[r2SCAN] H-type La2Si2O7 (space group P-1), +1.5% uniaxial strain along [010], other dimensions held: strain energy = 1.573 meV/atom, tension-positive uniaxial stress = 2.490 GPa
[HSE06] Ni4SbZr (space group F-43m): near-Fermi-level density of states (DOS, window half-width ≈ 0.2 eV) = 0.116 states/eV per atom, spin polarisation near the Fermi level = -5.36 %, maximum spin magnetic moment on a single atom = 0.466 μB
[mBJ] β-SeSn, +1% [001] uniaxial strain: CBM effective mass = 0.21 mₑ
[OFR2] CrCo2Ge (space group P4/mmm), +0.8% biaxial strain in the (110) plane: near-Fermi-level density of states (DOS, window half-width ≈ 0.2 eV) = 0.422 states/eV per atom, average Fermi velocity = 2.728 10⁵ m/s, spin polarisation near the Fermi level = 96.03 %, maximum spin magnetic moment on a single atom = 2.198 μB